Formula & Space group & Theory & Result \\
\hline
rhombohedral Na$_{3}$VO$_{3}$Se & R3c & DFT-r2SCAN & hole mass (in the ab plane) 32 m_e; hole mass (along c) 2.0 m_e \\
orthorhombic LiFeP$_{3}$O$_{9}$ & P2$_{1}$2$_{1}$2$_{1}$ & r2SCAN+U & hole mass (along b) 35 m_e \\
monoclinic C$_{16}$H$_{6}$F$_{4}$N$_{4}$ & P2$_{1}$/c & r2SCAN+rVV10 & hole mass (at 15° from [101]) 2.5 m_e; hole mass (along b) 8.0 m_e; hole mass (at 14° from [10−1]) 10 m_e \\
NaNpCl6 & C2/m & r2SCAN+rVV10 & hole mass (along c) 3.9 m_e; hole mass (along b) 7.0 m_e; hole mass (normal to the bc plane) 23 m_e \\
Tl2PdI2Cl2 & Pmm2 & r2SCAN+rVV10 & hole mass (along a) 0.48 m_e; hole mass (along b) 0.80 m_e; hole mass (along c) 0.82 m_e \\
monoclinic RbFeIrO$_{6}$ & C2 & r2SCAN+U & hole mass (normal to the bc plane) 1.9 m_e; hole mass (along b) 7.9 m_e; hole mass (along c) 14 m_e \\
monoclinic CuScCl$_{4}$ & C2/c & r2SCAN+rVV10 & hole mass (at 11° from a) 2.8 m_e; hole mass (at 11° from the normal to the ab plane) 4.3 m_e; hole mass (along b) 16 m_e \\
monoclinic C$_{14}$H$_{9}$ClN$_{4}$O$_{2}$ & P2$_{1}$ & r2SCAN+rVV10 & hole mass (along b) 2.1 m_e; hole mass (along a) 3.6 m_e \\